Computed values

Formula  System  Method  r_Zn–H (forming bond) [angstrom]  BO_Mayer(Zn–H) of the forming bond
TS of the ligand exchange SiHI2CH2CH3(g) + Zn(C2H5)2(g) → SiI2(CH2CH3)2(g) + ZnH(C2H5)(g)  singlet pathway  ωB97X-D3(BJ)  1.73  0.40